Compound  Space group  Theory  Remark  Result
Li3Sr3Ni4N4  Immm  r2SCAN meta-GGA  the magnetic order is undecided  net spin moment 0.00 μ_B/atom
rhombohedral GeS  R3m, rhombohedral  DFT (PBE)  -  net spin moment 0.00 μ_B/atom
rhombohedral FeScO3  R3m, rhombohedral  r2SCAN+U  -  calculated smallest direct gap 2.24 eV
EuHfN2  Fd-3m  r2SCAN meta-GGA  -  bulk modulus B 186 GPa